| compound | system | functional | remark | harmonic normal-mode frequency [cm⁻¹] |
|---|---|---|---|---|
| amorphous SiO2 with 4.1 OH per nm² | band of the Hf-O stretch of OH bonded to Hf (the higher in wavenumber of 2 such; one mode per cell) at the reacting site after the step O-H* + O-Hf(OH)3* → (O)2Hf(OH)2* + H2O (earlier: HfCl4 binds at O-H and loses Cl as HCl, then H2O replaces the grafted group's Cl with OH, releasing HCl (three times)), 1.5 nm² cell | rev-vdW-DF2 | such values missed their lab check in r2SCAN+rVV10; one small patch, and a learned potential made the glass; the product may have lower forms | 703 |